DFT results

When PtPb (P63/mmc) is calculated with r²SCAN, the modulus of elasticity in shear is 34 GPa and the Young's modulus E is 93 GPa.

We ran r²SCAN on the (110) surface of α-PbO2-type SnO2 (Pbcn) and found that its valence band maximum below the vacuum level is 7.46 eV. Measurements on SnO2 (P42/mnm) find an ionisation energy of 7.9 eV (valence band maximum relative to vacuum).

We ran r²SCAN on RaSiO3 (#2) and found that its density is 5.80 g/cm^3, its formation energy ΔEcp relative to the most competing phases is 31 meV/atom and its cohesive energy (E_coh) is 6.07 eV/atom.

When CrB-type YGe (#63) is calculated with r²SCAN, the formation enthalpy is -0.98 eV/atom.

We ran HSE on Ga4Zr3O12 (#12) and found that its theoretical minimum direct band gap is 4.93 eV and its theoretical electronic band gap Eg with SOC included is 4.91 eV.

When Ac2S3 (#167) (temperature: 300) is calculated with r²SCAN, the κL along c at 300 K (r2SCAN-BTE) is 3.13 W/m-K.

We ran r2SCAN+rVV10 on YThSbAs (#160) and found that its modulus of elasticity in shear is 47 GPa and its Young's modulus E is 120 GPa.

We ran r²SCAN on PdIBr (#19) and found that its modulus of elasticity in shear is 7 GPa and its Young's modulus E is 16 GPa.